Simulation summary

the gas-phase protolysis SiH3N(CH3)2 + HCOOH → SiH3OCHO + HN(CH3)2; transition-state theory with Eckart tunneling on r2SCAN-D4//ωB97X-D3(BJ) (remark: the same calculation in ωB97M-V missed its lab check on rates; overstated, as the saddle lies below the reactants); log10 of the high-pressure-limit rate constant (cm³ molecule⁻¹ s⁻¹) at 100 °C -10.1; log10 of the high-pressure-limit rate constant (cm³ molecule⁻¹ s⁻¹) at 200 °C -11.1; log10 of the high-pressure-limit rate constant (cm³ molecule⁻¹ s⁻¹) at 300 °C -11.7; log10 of the high-pressure-limit rate constant (cm³ molecule⁻¹ s⁻¹) at 400 °C -12.1
HCl adsorbed on Ni/Si-terminated NiSi(010) (axes b < a < c); rev-vdW-DF2; adsorption zero-point energy difference, adsorbed minus free state 0.01 eV; net QTAIM charge on the adsorbate -0.06 e; ΔΦ upon adsorption (1 adsorbate per 1.16 nm²) 0.03 eV; maximum harmonic vibrational wavenumber of the adsorbate 2362 cm^-1
SiHCl2(a) → SiCl2(a) + H(a) on CoSi2(110)-Co/Si; harmonic transition-state theory on optB88-vdW//rev-vdW-DF2 (remark: the same calculation in rev-vdW-DF2 missed its lab check on barriers); log10 of the rate constant of the forward reaction in s⁻¹ at 200 °C 12.7; log10 of the rate constant of the forward reaction in s⁻¹ at 300 °C 12.8; log10 of the rate constant of the forward reaction in s⁻¹ at 400 °C 12.9; log10 of the reverse reaction rate per site in s⁻¹ at unit coverages and 300 °C 12.5
wurtzite GaN, osmium at the gallium position (Os(Ga)), net spin 1 μB at charge +2 and 0 μB at charge +1; DD-r2SCAN; total mass-weighted distortion ΔQ (+2/+1) 1.36 amu^½ Å; ΔR_max between charge states +2 and +1 0.07 Å
a-HfO2 with 6.7 F/nm², top Hf atom (originally bonded to 5 F and 1 O) carrying 1 C2H5 (the surface has 1 F fewer), 1.19 nm² cell; r2SCAN+rVV10 (remark: one patch of a glass that a learned potential made; the surface is metastable, as it has a lower form); Hf Bader charge 2.63 e; net Bader charge of all ligands -0.47 e; distance the Hf atom is displaced outwards -0.03 Å; minimum bond length of the Hf atom to the surface 1.97 Å; number of bonds still linking the Hf atom to the surface 5
amorphous In-Ga-Zn oxide (In:Ga:Zn = 1:1:2), O atom (bonded to 2 In, 1 Ga and 1 Zn; 3.25 Å from the defect) at an O vacancy (charge 0; the missing O was bonded to 1 In, 1 Ga and 2 Zn; nearest metals Zn at 1.6 Å, In at 1.9 Å, Zn at 2.3 Å, Ga at 2.5 Å and Zn at 3.2 Å); r²SCAN (remark: not checked against measurements; a learned potential made the glass; it may ionize in a larger cell; includes a lasting rearrangement of the glass; with the core hole its sign may differ); initial-state oxygen 1s core-electron binding energy minus its mean value in the film without defects -0.51 eV; O 1s binding energy shift in the initial-state approximation, relative to the same atom without the defect 0.09 eV
cubic GaAs, tungsten at the gallium position (W(Ga)), with the pure elements as reservoirs; r2SCAN with HSE06 band edges (remark: not checked against measurements); ΔHf (EF = E_VBM + Eg/2) 3.37 eV; most stable charge state with the Fermi level at midgap 1 e
β-Si3N4(0001) with 6.0 NH2 and 6.0 NH per nm², after adsorbing 1.3 HF per nm², removal of one surface atom as NH3(g), 1.50 nm² cell; rev-vdW-DF2//r2SCAN+rVV10 (remark: not checked against measurements; an upper bound); removal energy at the easiest site found, with any ligands taken from the surface 0.44 eV
gaseous AlMe2(SiCl3)⁻, doublet, anion of: dimethyl(trichlorosilyl)aluminium; ωB97X-D3(BJ); Al–C distance (center to ligand) 2.000 Å; r(Al-Si) 2.477 Å; θ_C-Al-C 114 °; C–Al–Si valence angle 106 °
amorphous InGaZnO4 of low density (5.24 g/cm³), O atom (bonded to 2 In and 1 Zn at 1.97 to 2.06 Å), defect-free, quenched sample 7; r2SCAN with semicore states (remark: such values missed their lab check; a learned potential made the glass); electric quadrupole coupling constant C_Q of the O-17 nucleus 2.97 MHz
the reaction TiCpCl* → Ti(Cp)* + Cl* on Al-terminated Al3Ti(110); r2SCAN+rVV10//rev-vdW-DF2 (remark: this method puts whole depositions too far uphill); reaction energy for separately adsorbed reactants and products -0.07 eV
freestanding (210) film of orthorhombic TiO2 (brookite, space group Pbca) with a thickness of 2 cation layers, indexed on a 9.2 × 5.4 × 5.1 Å cell, bare; r2SCAN+rVV10 (remark: not checked against measurements); cation-plane spacing d(1–2), numbered from the outermost plane, mean of top and bottom 3.491 Å